Ru4CoNi2 [Fmm2] was studied in r2SCAN meta-GGA, where its D(E) averaged from about 0.4 eV below to about 0.4 eV above E_F equals 1.230 states/eV per atom, its spin polarisation near the Fermi level equals -9.50 % and its largest local spin magnetic moment μ_spin equals 1.560 μB.

The Nb(Mo)× defect in Nb2VMo [Fm-3m] (32-atom cell) was studied in HSE06 hybrid DFT, where its D(E) averaged from about 0.4 eV below to about 0.4 eV above E_F equals 1.042 states/eV per atom.

Within DFT-LDA, the Si(Ni)× defect in SrNi2Si2N [I4/mmm] (30-atom cell) is found to have a D(E) averaged from about 0.4 eV below to about 0.4 eV above E_F of 0.341 states/eV per atom.

Within HSE06 hybrid DFT, AgAl [Pm-3m] (remark: doubtful) is found to have a D(E) averaged from about 0.4 eV below to about 0.4 eV above E_F of 0.405 states/eV per atom.

Within HISS, the C(i)× defect in Sc3CoAl3Sn2 [P31m] (27-atom cell) is found to have a D(E) averaged from about 0.4 eV below to about 0.4 eV above E_F of 0.287 states/eV per atom.

Cu substituting for Os in ThOs2 [Fd-3m] (1 in 16) was studied in r2SCAN meta-GGA, where its D(E) averaged from about 0.4 eV below to about 0.4 eV above E_F equals 0.914 states/eV per atom.

Within r2SCAN meta-GGA, Rh2NiInB [P2/m] is found to have a D(E) averaged from about 0.4 eV below to about 0.4 eV above E_F of 0.355 states/eV per atom.

The Au(Rh) defect in RhPt5In2 [Pbam] (1 in 4) was studied in DFT (PBEsol), where its D(E) averaged from about 0.4 eV below to about 0.4 eV above E_F equals 0.733 states/eV per atom.

Mo substituting for Nb (site 1 of 5) in Nb14VPt [P4/mmm] (1 in 28) was studied in DFT (PBEsol), where its D(E) averaged from about 0.4 eV below to about 0.4 eV above E_F equals 1.030 states/eV per atom.

The V(Au)× defect in Mg2Pd4AuBi [R-3m] (32-atom cell) was studied in r2SCAN meta-GGA, where its D(E) averaged from about 0.4 eV below to about 0.4 eV above E_F equals 0.383 states/eV per atom.

Within HSE06 hybrid DFT, the V(As)× defect (next to 2 As and 1 Pd) in Ca3Pd2As4 [C2/m] (36-atom cell) is found to have a D(E) averaged from about 0.4 eV below to about 0.4 eV above E_F of 0.257 states/eV per atom.

The Gd(La) defect (18-fold site) in LaCo4B [P6/mmm] (1 in 6) was studied in DFT (PBEsol), where its D(E) averaged from about 0.4 eV below to about 0.4 eV above E_F equals 1.149 states/eV per atom, its spin polarisation near the Fermi level equals -53.01 %, its total spin moment m_s of the cell equals 26.55 μB and its largest local spin magnetic moment μ_spin equals 6.807 μB.

Within HISS, the Ba(Si)× defect in trigonal BaSi2 [P-3m1] (54-atom cell) is found to have a D(E) averaged from about 0.4 eV below to about 0.4 eV above E_F of 0.237 states/eV per atom.

Within r2SCAN+rVV10, Al substituting for Zn in Ti2Ir2Co2ZnGa [P-4m2] (1 in 4) is found to have a D(E) averaged from about 0.4 eV below to about 0.4 eV above E_F of 0.336 states/eV per atom, a spin polarisation near the Fermi level of 57.60 %, a total spin moment m_s of the cell of 5.44 μB and a largest local spin magnetic moment μ_spin of 1.173 μB.

The Hf(Ta) defect in TaNbCo3Cu [R3m] (1 in 4) was studied in r2SCAN meta-GGA, where its D(E) averaged from about 0.4 eV below to about 0.4 eV above E_F equals 1.219 states/eV per atom.

Within r2SCAN+SOC, the Bi(Sb) defect (next to 3 Pt and 1 Sb) in IrPt3Sb8 [R-3] (6.25% Bi) is found to have a D(E) averaged from about 0.4 eV below to about 0.4 eV above E_F of 0.367 states/eV per atom.